Calculated properties

- spinel CdIn2O4 (Fd-3m): HSE06@PBE calculated band gap 2.45 eV
- Pt₂PdNiSi₄ (platinum palladium nickel silicide) (Pm), (100)-plane biaxial strain: +2.4%, cell clamped out of plane: MACE-MPA-0 (machine-learned potential) energy relative to the unstrained cell 17.64 meV/atom, mean in-plane stress, positive in tension 7.560 GPa
- KCr3O8 (C2/m), -1% uniaxial strain along [001]: DFT-PBEsol (remark: doubtful: the gap is so narrow that the bands may be inverted) hole mass (harmonic mean over directions) 2.316 m_e
- HgZnSe2 (P3m1): PET-MAD-S 1.6 (machine-learned potential) energy of formation -0.53 eV/atom